First-principles data

| Compound | Space group | Method | Mean electron effective mass [m_e] |
|---|---|---|---|
| Ge4SeS3 | Pm | r²SCAN+rVV10 | 0.40 |
| ZnSnP2O7 | #2 | DFT (r2SCAN) | 1.50 |
| K2Pa2NpSe6 | #12 | r²SCAN+rVV10 | 1.30 |
| RbCo(SO4)2 | C2/m | r²SCAN+U | 6.10 |
| AgCu3In4Te8 | #1 | r²SCAN+rVV10 | 0.07 |
| TlYMgBr6 | #163 | r²SCAN+rVV10 | 1.40 |
| Ag2MnSiSe4 | #121 | r²SCAN+rVV10 | 0.25 |
| C12H32Er2O22 | P-1 | r²SCAN+rVV10 | 5.10 |
| C6H8Br2Cl4N4Pd | C2/c | r²SCAN+rVV10 | 3.10 |
| Mg2CrF6 | #136 | r²SCAN+U | 5.30 |
| C8H9BrO2 | Pnma | r²SCAN+rVV10 | 4.30 |
| KAgGaF6 | #5 | DFT (r2SCAN) | 18.00 |
| Sr2OsH6 | Fm-3m | DFT (r2SCAN) | 0.79 |
| C15H9F3O2 | #4 | r²SCAN+rVV10 | 43.00 |
| Li4Mn(BO3)2 | #58 | r²SCAN+U | 0.62 |
| Ca2AgNi2V3O12 | #142 | r²SCAN+U | 18.00 |
| C10H12N2O7 | #1 | r²SCAN+rVV10 | 3.50 |
| La4Ti3O12 | #2 | DFT (r2SCAN) | 12.00 |
| ScPSe3S | #2 | r²SCAN+rVV10 | 0.98 |
| Ti8O13 | #148 | r²SCAN+U | 12.00 |
| InTiSnCl6 | #5 | r²SCAN+U+rVV10 | 8.60 |
| CaErO(BO3) | #62 | DFT (r2SCAN) | 0.57 |
| Ra2Mn(OH)6 | #14 | r²SCAN+U | 0.38 |
| KCr5S8 | #12 | DFT (r2SCAN) | 2.00 |
| BaCaBi4O8 | #160 | DFT (r2SCAN) | 0.73 |
| KNa2FeH6 | #2 | DFT (r2SCAN) | 5.20 |
| SrLaTa2O3N3 | #1 | DFT (r2SCAN) | 0.62 |
| CsKCrO4 | #11 | DFT (r2SCAN) | 12.00 |
| C2H9GeNO | #62 | r²SCAN+rVV10 | 0.93 |
| RhSiTe3 | #148 | r²SCAN+rVV10 | 0.33 |
| Mg2Ti4O9 | #165 | r²SCAN+U | 6.10 |
| Er4Si2O7S3 | #141 | DFT (r2SCAN) | 1.40 |